Simulation summary

* Nd4N2Se3 (C2/c): DFT-r2SCAN static permittivity 19.2
* monoclinic Al7 In1 N8 (Cm, No. 8), positive charge carriers (holes): r²SCAN+SOC highest power factor over relaxation time (300 K) 18 ×10¹⁰ W/(m K² s), highest power factor over relaxation time (600 K) 42 ×10¹⁰ W/(m K² s), highest power factor over relaxation time (900 K) 53 ×10¹⁰ W/(m K² s)
* pyrochlore Lu₂V₂O₇: r²SCAN+U highest phonon frequency 788 cm-1, mean phonon frequency 332 cm-1, Debye temperature of the mean phonon frequency 637 K, widest phonon gap 57 cm-1, zero point energy 61.8 meV/atom, isochoric specific heat at 298 K 0.382 J/(g K)
* tetragonal K2 O12 P4 Pb1 (I4̄, No. 82), positive charge carriers (holes): HSE06+SOC Seebeck coefficient at 300 K (doping 1e+18 per cm³) 547 μV/K, Seebeck coefficient at 300 K (doping 1e+19 per cm³) 350 μV/K, Seebeck coefficient at 300 K (doping 1e+20 per cm³) 168 μV/K, Seebeck coefficient at 300 K (doping 1e+21 per cm³) 55 μV/K